1. GeGa2Te4 [I-4m2]: GGA-PBE (remark: doubtful: it includes the strain energy of another functional's geometry) formation energy from the elements -0.04 eV per atom
2. monoclinic W₃NbSi₈ [P2/m]: PET-OMAD-S (machine-learned potential) formation energy from the elements -0.48 eV per atom
3. tetragonal HfNbO₄ [I4̄m2]: SevenNet-l3i5 (machine-learned potential) formation energy from the elements -2.93 eV per atom
4. orthorhombic CoMoSi₄ [Cmme]: GGA-PBE formation energy from the elements -0.22 eV per atom
5. cubic LiH [Fm3̄m]: GGA-PBE formation energy from the elements -0.47 eV per atom; vs experimental value: formation enthalpy -0.468 eV/atom (rock-salt)
6. tetragonal KH₂N [I4̄]: MACE-MPA-0 (machine-learned potential) formation energy from the elements -0.43 eV per atom; vs experimental value: KH2N (P21/m): formation enthalpy -28.3 kcal/mol, or -0.307 eV/atom (298 K)
7. trigonal Y₂Bi₂AsCl [P3m1]: PET-OMat-S (machine-learned potential) (remark: doubtful: it includes the strain energy of another functional's geometry) formation energy from the elements -0.71 eV per atom
8. LuSi2TaO8 [I-4]: GGA-PBEsol (remark: doubtful: it includes the strain energy of another functional's geometry) formation energy from the elements -2.97 eV per atom
9. cubic WTeO₆ [Fm3̄m]: GGA-PBE formation energy from the elements -1.21 eV per atom
10. MgSnGe2N4 [Cm]: DFT-LDA (remark: doubtful: it includes the strain energy of another functional's geometry) formation energy from the elements -0.36 eV per atom
11. rhombohedral In₄BP₃As₂ [R3m]: PET-OMat-S (machine-learned potential) formation energy from the elements 0.05 eV per atom
12. monoclinic Hf₂ZrNi₃Si₃ [P2₁/m]: GGA-PBE formation energy from the elements -0.89 eV per atom
13. monoclinic PtPdGeSi [Pm]: GGA-PBEsol formation energy from the elements -0.59 eV per atom
14. ScCuCdAl [F-43m]: PET-OMat-S (machine-learned potential) formation energy from the elements -0.20 eV per atom
15. monoclinic WTa₅N₆ [C2/m]: MACE-MPA-0 (machine-learned potential) formation energy from the elements -0.87 eV per atom
16. rhombohedral InGa₂AlO₆ [R3]: GGA-PBE (remark: doubtful: it includes the strain energy of another functional's geometry) formation energy from the elements -1.98 eV per atom